Simulation summary

compound & space group & case & method & electrical resistivity at 300 K [uOhm cm] \\
\hline
tetragonal GaPtMg2Sr & I4mm & - & DFT (PBEsol) & 15.0 \\
tetragonal AgAuPdCa & I-4m2 & - & DFT (PBEsol) & 6.0 \\
ScTiN & P-6m2 & - & DFT (PBEsol) & 26.5 \\
orthorhombic TiW3 & Pmm2 & - & DFT (PBEsol) & 57.3 \\
orthorhombic VTiGe & Pmm2 & - & DFT (PBEsol) & 25.8 \\
Ir2PtZn4 & Cmmm & - & r2SCAN meta-GGA & 12.7 \\
orthorhombic NiPtB2 & Pmn21 & - & r2SCAN meta-GGA & 36.0 \\
cubic PdMoTi2 & Fm-3m & - & r2SCAN meta-GGA & 11.7 \\
tetragonal RhMoTiTa & P4mm & - & r2SCAN meta-GGA & 19.5 \\
Ni6GeSi2 & P-6 & - & r2SCAN meta-GGA & 16.6 \\
tetragonal Zn5CuIr2 & I4/mmm & - & DFT (PBEsol) & 15.3 \\
tetragonal InY2CaO & P4/mmm & - & DFT (PBEsol) & 25.7 \\
monoclinic InCu2Au2 & C2/m & - & r2SCAN meta-GGA & 7.9 \\
BaLiCuSi & R3m & on the lattice of BaPdCuSi & r2SCAN meta-GGA & 37.4 \\
MoPtNi2 & I4/mmm & - & r2SCAN meta-GGA & 17.7 \\
ZrNi2Si2 & I4/mmm & - & DFT (PBEsol) & 12.3 \\